Calculated properties

Task: estimate the HSE06 result for triclinic MgGa₂SeS₂Te (P1, #1) (remark: doubtful: it includes the strain energy of another functional's geometry).
Answer: E_mix (ref. MgGa₂Se₃Te and MgGa₂S₃Te, both P1) 1.879 meV/atom